Within ωB97X-D3(BJ), gaseous InMePh⁺ (singlet, cation of: methyl(phenyl)indium) is found to have a ZPVE of 3.468 eV.

gaseous Ti(MeCp)Br3 (name: tribromo(methylcyclopentadienyl)titanium) was studied in ωB97X-D3(BJ), where its ZPVE equals 3.193 eV.

gaseous RuOCl2⁻ (doublet, anion of: dichlorooxoruthenium) was studied in ωB97X-D3(BJ), where its ZPVE equals 0.132 eV.

gaseous MoCp2Cl (name: chlorobis(cyclopentadienyl)molybdenum) was studied in ωB97X-D3(BJ), where its ZPVE equals 4.703 eV.

Within ωB97X-D3(BJ), gaseous Zn(OMe)2⁻ (doublet, anion of: dimethoxozinc) is found to have a ZPVE of 2.185 eV.

Within ωB97X-D3(BJ), gaseous Rh(allyl)⁻ (doublet, anion of: (allyl)rhodium) (remark: more diffuse functions might bind the anion more) is found to have a ZPVE of 1.894 eV.

gaseous TaF4(NCO)⁻ (doublet, anion of: tetrafluoro(isocyanato)tantalum) was studied in ωB97X-D3(BJ), where its ZPVE equals 0.555 eV and its highest harmonic frequency ω<sub>max</sub> equals 2343 cm⁻¹.

Within ωB97X-D3(BJ), gaseous Sb4⁺ (doublet, cation of: tetraantimony) is found to have a ZPVE of 0.069 eV.

Within ωB97X-D3(BJ), gaseous ZrCl2I⁻ (triplet, anion of: dichloroiodozirconium) (remark: a ground state's spin is unsure) is found to have a ZPVE of 0.062 eV.

Within ωB97X-D3(BJ), gaseous InMe2(OSiH3)⁺ (doublet, cation of: dimethyl(siloxo)indium) is found to have a ZPVE of 2.700 eV.

Within ωB97X-D3(BJ), gaseous VEtCl3⁺ (singlet, cation of: trichloro(ethyl)vanadium) is found to have a ZPVE of 1.887 eV.

Within ωB97X-D3(BJ), gaseous Co(SiCl3)(CO)4 (name: tetracarbonyl(trichlorosilyl)cobalt) is found to have a ZPVE of 1.114 eV.

gaseous Ti(OEt)⁻ (triplet, anion of: ethoxotitanium) was studied in ωB97X-D3(BJ), where its ZPVE equals 1.876 eV.

gaseous Al2Me6⁺ (doublet, cation of: trimethylaluminium dimer) was studied in ωB97X-D3(BJ), where its ZPVE equals 5.869 eV.

gaseous ZrCpCl⁺ (doublet, cation of: chloro(cyclopentadienyl)zirconium) was studied in ωB97X-D3(BJ), where its ZPVE equals 2.324 eV.

gaseous PH2(SH)⁺ (doublet, cation of: (sulfanyl)phosphine) was studied in ωB97X-D3(BJ), where its ZPVE equals 0.744 eV, its smallest harmonic wavenumber equals 378 cm⁻¹ and its highest harmonic frequency ω<sub>max</sub> equals 2699 cm⁻¹.